Computed values

r2SCAN+rVV10 predicts that MgO in the rock-salt structure with Be occupying 4 of the 16 Mg sites in the cell (one quasi-random cell, (111) film clamped to the lattice of TiN, space group P1, pseudocubic axes a ≤ b ≤ c) (remark: not checked against measurements; for one orientation of the dopants; includes local shifts around the defects) has a mean Mg polar displacement ⟨u_a⟩ of 0.048 Å, an average b-axis polar displacement of magnesium atoms of 0.055 Å, an average c-axis polar displacement of magnesium atoms of 0.076 Å and an ionic contribution to the polarization based on formal charges of 53.7 μC/cm2.

LDA gives MgO in the rock-salt structure with Be occupying 4 of the 16 Mg sites in the cell (one quasi-random supercell, film orientation: (111), biaxial strain: -1%, space group: P1, pseudocubic axes: a ≤ b ≤ c) (remark: not checked against measurements; for one orientation of the dopants; includes local shifts around the defects) a mean Mg polar displacement ⟨u_a⟩ of 0.043 Å, an average b-axis polar displacement of magnesium atoms of 0.040 Å, an average c-axis polar displacement of magnesium atoms of 0.066 Å and an ionic contribution to the polarization based on formal charges of 47.8 μC/cm2.

r2SCAN+rVV10 predicts that MgO in the rock-salt structure with Be occupying 1 of the 16 Mg sites in the cell ((001) film clamped to the lattice of NbN, space group Cm, pseudocubic axes a ≤ b) (remark: not checked against measurements; includes local shifts around the defects) has a mean Mg polar displacement ⟨u_a⟩ of 0.031 Å, an average b-axis polar displacement of magnesium atoms of 0.031 Å, an average c-axis polar displacement of magnesium atoms of 0.011 Å and an ionic contribution to the polarization based on formal charges of 14.6 μC/cm2.

LDA gives MgO in the rock-salt structure with Be occupying 1 of the 16 Mg sites in the cell ((001) thin film at a biaxial misfit strain of -2%, Cm symmetry, a ≤ b in pseudocubic notation) (remark: not checked against measurements; includes local shifts around the defects) a mean Mg polar displacement ⟨u_a⟩ of 0.010 Å, an average b-axis polar displacement of magnesium atoms of 0.010 Å, an average c-axis polar displacement of magnesium atoms of 0.019 Å and an ionic contribution to the polarization based on formal charges of 9.0 μC/cm2.